Calculated properties

formula & system & theory & remark & energy relative to the wurtzite-type (B4) structure [meV per formula unit] \\
\hline
magnesium-substituted zincblende AlN with a cation-site dopant fraction of 6.25% balanced by vacancies at 2.08% of the nitrogen positions & zero external stress, random alloy modelled by one Al$_{45}$Mg$_{3}$N$_{47}$ SQS & HSE06 on r²SCAN+rVV10 geometries & not checked against measurements & 50.1 \\
planar-constrained hexagonal h-ZnO doped with Sc on 12.5% of cation sites and charge-balanced by 6.25% cation vacancies & zero external stress, random alloy modelled by one Zn$_{39}$Sc$_{6}$O$_{48}$ SQS & DFT (LDA) & not checked against measurements & 48.8 \\
zinc blende Al$_{0.67}$Sc$_{0.33}$N co-doped with 2.08% Ca and 2.08% Si on the cation sites & zero external stress, random alloy modelled by one Al$_{30}$Sc$_{16}$SiCaN$_{48}$ SQS & DFT-PBEsol & not checked against measurements & 106.0 \\
zinc blende AlN co-doped with 8.33% Li and 8.33% V on the cation sites & zero external stress, random alloy modelled by one Al$_{40}$Li$_{4}$V$_{4}$N$_{48}$ SQS & DFT (r2SCAN) & not checked against measurements; a structure has almost no gap, so the k-mesh may be too coarse; an electronic state is unsure & -7.5 \\
layered hexagonal (held flat) ZnO with Na on 8.33% of the cation sites and Sc on 8.33% of the cation sites & stress-free, one quasi-random Zn40Na4Sc4O48 cell & DFT (r2SCAN) & not checked against measurements & 58.6 \\
layered hexagonal (held flat) AlN with Nd on 4.17% of the cation sites & stress-free, one quasi-random Al46Nd2N48 cell & DFT (LDA) & not checked against measurements & 210.7 \\
rock salt AlN with Mg on 25% of the cation sites and Sn on 25% of the cation sites & stress-free, one quasi-random Al24Mg12Sn12N48 cell & HSE06 on r²SCAN+rVV10 geometries & the same calculation in r2SCAN+rVV10 missed its lab check & 259.9 \\
Ca-Sn co-doped h-BN-like GaN (25% Ca, 25% Sn of cation sites), constrained to be planar & zero external stress, random alloy modelled by one Ga$_{24}$Ca$_{12}$Sn$_{12}$N$_{48}$ SQS & DFT (r2SCAN) & not checked against measurements & 241.1 \\
rs-AlN with 8.33 cation% In and 8.33 cation% Lu & zero external stress, random alloy modelled by one Al$_{40}$In$_{4}$Lu$_{4}$N$_{48}$ SQS & DFT (LDA) & the same calculation in r2SCAN+rVV10 missed its lab check & 287.8 \\
zb-ZnO:Si with Si on 4.17% of cation sites and compensating cation vacancies on 4.17% & zero external stress, random alloy modelled by one Zn$_{44}$Si$_{2}$O$_{48}$ SQS & r²SCAN+rVV10 & not checked against measurements & 19.3 \\
zinc blende AlN co-doped with 16.7% Li and 16.7% P on the cation sites & zero external stress, random alloy modelled by one Al$_{32}$Li$_{8}$P$_{8}$N$_{48}$ SQS & HSE06 on r²SCAN+rVV10 geometries & not checked against measurements & -45.0 \\
zinc blende GaN co-doped with 16.7% Sr and 16.7% Ge on the cation sites & zero external stress, random alloy modelled by one Ga$_{32}$Sr$_{8}$Ge$_{8}$N$_{48}$ SQS & DFT-PBEsol & not checked against measurements & 39.5 \\
rs-GaN with 4.17 cation% Sr and 4.17 cation% Hf & zero external stress, random alloy modelled by one Ga$_{44}$Sr$_{2}$Hf$_{2}$N$_{48}$ SQS & DFT-PBEsol & the same calculation in r2SCAN+rVV10 missed its lab check & 724.3 \\
rock salt GaN with Ca on 16.7% of the cation sites and Nb on 8.33% of the cation sites & stress-free, one quasi-random Ga36Ca8Nb4N48 cell & r²SCAN+rVV10 & this method missed its lab check & 467.3 \\
zinc blende ZnO with Na on 8.33% of the cation sites and Al on 8.33% of the cation sites & stress-free, one quasi-random Zn40Na4Al4O48 cell & r²SCAN+rVV10 & not checked against measurements & 0.0 \\
lithium-substituted zincblende Zn$_{0.67}$Mg$_{0.33}$O with a cation-site dopant fraction of 4.17% balanced by vacancies at 2.08% of the oxygen positions & zero external stress, random alloy modelled by one Zn$_{30}$Mg$_{16}$Li$_{2}$O$_{47}$ SQS & HSE06 on r²SCAN+rVV10 geometries & not checked against measurements & 38.8 \\
rock-salt GaN doped with 8.33 at.% Fe (cation basis) & zero external stress, random alloy modelled by one Ga$_{44}$Fe$_{4}$N$_{48}$ SQS & DFT-PBEsol & the same calculation in r2SCAN+rVV10 missed its lab check; a structure wasn't relaxed in its final electronic state; an electronic state is unsure & 775.8 \\
rs-GaN with 4.17 cation% Ca and 4.17 cation% Sn & zero external stress, random alloy modelled by one Ga$_{44}$Ca$_{2}$Sn$_{2}$N$_{48}$ SQS & DFT (LDA) & the same calculation in r2SCAN+rVV10 missed its lab check & 764.7 \\
zinc blende AlN co-doped with 25% Mg and 12.5% V on the cation sites & zero external stress, random alloy modelled by one Al$_{30}$Mg$_{12}$V$_{6}$N$_{48}$ SQS & HSE06 on r²SCAN+rVV10 geometries & not checked against measurements & 65.1 \\
rock salt GaN with Mg on 12.5% of the cation sites and Ge on 12.5% of the cation sites & stress-free, one quasi-random Ga36Mg6Ge6N48 cell & DFT-PBEsol & the same calculation in r2SCAN+rVV10 missed its lab check & 662.7 \\
rs-ZnO with 25 cation% Na and 25 cation% Al & zero external stress, random alloy modelled by one Zn$_{24}$Na$_{12}$Al$_{12}$O$_{48}$ SQS & DFT (r2SCAN) & the same calculation in r2SCAN+rVV10 missed its lab check & -7.6 \\
rs-Al$_{0.67}$Sc$_{0.33}$N with 4.17 cation% Mg and 4.17 cation% Ti & zero external stress, random alloy modelled by one Al$_{28}$Sc$_{16}$Ti$_{2}$Mg$_{2}$N$_{48}$ SQS & DFT-PBEsol & the same calculation in r2SCAN+rVV10 missed its lab check & -7.7 \\
rs-AlN with 12.5 cation% Ca and 12.5 cation% Sn & zero external stress, random alloy modelled by one Al$_{36}$Ca$_{6}$Sn$_{6}$N$_{48}$ SQS & r²SCAN+rVV10 & this method missed its lab check & 343.1 \\
sphalerite-type ZnS with Cd occupying 33.3% of the cation sublattice & zero external stress, random alloy modelled by one Zn$_{32}$Cd$_{16}$S$_{48}$ SQS & DFT-PBEsol & not checked against measurements & -5.2 \\
rs-Al$_{0.67}$Sc$_{0.33}$N with 4.17 cation% Mg and 4.17 cation% Hf & zero external stress, random alloy modelled by one Al$_{28}$Sc$_{16}$Hf$_{2}$Mg$_{2}$N$_{48}$ SQS & r²SCAN+rVV10 & this method missed its lab check & 63.7 \\
rock salt Al0.75Sc0.25N with C on 2.08% of the anion sites and O on 2.08% of the anion sites & stress-free, one quasi-random Al36Sc12CN46O cell & DFT (LDA) & the same calculation in r2SCAN+rVV10 missed its lab check & 63.1 \\